First-principles data

At the r2SCAN ΔSCF on r2SCAN+rVV10 geometries level, an O atom (bonded to Ru, and to As and Ga of the surface) of intact adsorbed RuO4 on clean GaAs(110) slab (surface coverage 0.74 nm⁻²) (remark: not checked against measurements; partly dissociated, with a bond stretched by over 18%; a bond of the surface opens) shows an initial-state contribution to the oxygen 1s chemical shift from oxygen bonded to ruthenium in RuO4 vapour of -1.13 eV.
According to r2SCAN+rVV10, a free-standing rock-salt (Fm-3m) AlN(100) slab with 8 cation layers ((2×2) surface cell of 32 Å², 3 H2O adsorbed per side) (remark: not checked against measurements) has an energy of the crystal that it was cut from relative to the bulk wurtzite (P63mc) phase of 289.1 meV per cation.
According to r²SCAN, Cl-doped α-Ga2O3 (R-3c) with 4.17% of the O sites substituted (2.6×10²¹ cm⁻³) (neutral dopants arranged periodically, fixed undoped r2SCAN cell, without spin-orbit interaction) (remark: the same calculation in HSE06 missed its lab check) has a calculated energy gap change due to doping, between the band edges of host character of 0.051 eV.
At the r²SCAN level, diamond (Fd-3m) with As on 3.12% of the C sites (5.5×10²¹ cm⁻³) (periodic array of neutral dopants, at the undoped r2SCAN lattice, no spin-orbit coupling) (remark: the same calculation in HSE06 missed its lab check) shows a calculated band gap change of the undoped host at the same electron concentration in a jellium background of -0.029 eV, an optical effective mass of the undoped host with the same number of electrons added in a jellium background of 0.467 m_0 and an unscreened plasma energy ħω_p of the undoped host at the same electron density in jellium of 4.05 eV.
According to ωB97X-D3(BJ), gaseous IrCp(CO)(NCMe)⁻ (doublet, anion of: (acetonitrile)(carbonyl)(cyclopentadienyl)iridium) has a Hirshfeld spin on the bound CO of 0.00 and an acetonitrile ligand Hirshfeld spin population of 0.85.
According to r²SCAN, an O atom (neighbours Ga at 1.81 Å (which has 4 O), Zn at 1.93 Å (4 O), Ga at 2.02 Å (4 O); 2.62 Å from the defect) at interstitial H (charge -1; as H on metal; nearest metals Ga at 1.6 Å, Zn at 2.7 Å, Ga at 3.1 Å, Ga at 3.2 Å and Zn at 3.3 Å) in amorphous In-Ga-Zn oxide (In:Ga:Zn = 1:4:1) (remark: such values missed their lab check; a learned potential made the glass; usually not the lowest form at this charge) has a C_Q(¹⁷O) of 4.28 MHz and a ηQ of 0.66.
According to HSE06//r2SCAN+rVV10, the reaction HF(g) → HF(surface, split or whole) on fluorinated anatase TiO2(001) (4.7 terminal F per nm²) with 1.6 HF per nm² adsorbed on it (1.28 nm² surface cell) (remark: not checked against measurements; a rebuilt layer, which a real surface needn't reach) has an avg. reaction energy, zero to current coverage of -1.01 eV and a coverage-averaged reaction energy, 0.8 nm⁻² → this coverage of -1.33 eV.
According to r2SCAN+rVV10, an N atom (bonded to 2 H and N, and to Si of the surface) of intact adsorbed N2H4 on α-cristobalite SiO2(101) surface with 4.9 F atoms per nm² (surface coverage 0.61 nm⁻²) has a bond distance R(N–H) of 1.02 Å, a r(N-N) of 1.44 Å, a d(N–Si_surf) of 2.12 Å and a height above the topmost non-hydrogen atom of the adsorbate-free surface of 0.5 Å.
At the RPBE level, N diffusion along the coincidence interface of Ru(0001) with N-terminated TiN(111) (coincidence-site match of 16:13 surface cells, θ = 13.9°, TiN strain 0.3%, 0.3%) (remark: the same calculation in r2SCAN missed its lab check; an idealized interface; some host atoms leave their sites in the lowest form) shows a segregation energy, E_seg, with respect to the most stable bulk site in Ru (negative for attraction) of -0.82 eV.
According to r²SCAN, an O atom (bonded to 2 Ga and 1 Zn; 3.47 Å from the defect) at interstitial H (charge +1; as a hydroxyl; nearest metals Zn at 2.5 Å, Ga at 2.5 Å, Ga at 2.5 Å, Ga at 2.6 Å and Zn at 2.8 Å) in amorphous GaZnO_x (Ga/Zn = 1/1) (remark: not checked against measurements; a learned potential made the glass; includes a lasting rearrangement of the glass; without the cell's charged background, about 0.2 eV higher per unit of positive charge; with the core hole its sign may differ) has an O 1s binding energy shift in the initial-state approximation, relative to the O mean in the pristine film of 0.00 eV and a defect-induced initial-state shift in the O 1s binding energy of the same atom of -0.09 eV.
According to r2SCAN-D4//ωB97X-D3(BJ), the gas-phase dissociative ionization e⁻ + LaCl2(OtBu) → LaCl(OtBu) + Cl⁺ + 2 e⁻ (remark: not checked against measurements) has an Eth (thermochemical, 0 K) of 18.27 eV.
At the r2SCAN+rVV10 level, the reaction In-O + H2S → In-SH + H-O of one molecule with one In-O bond in a-In2O3 (for one representative 2.15 Å In–O bond, attacked In coordinated by 6 O, leaving O by 3 In, at 90° and 119° to the breaking bond) (remark: this method missed its lab check on reaction energies; a learned potential made the glass; other bonds change too; the search is unsure in glasses with a metal; the molecule falls apart with no barrier) shows a ΔEr with respect to the isolated gas molecule and the empty glass host (exothermic if < 0) of 1.58 eV.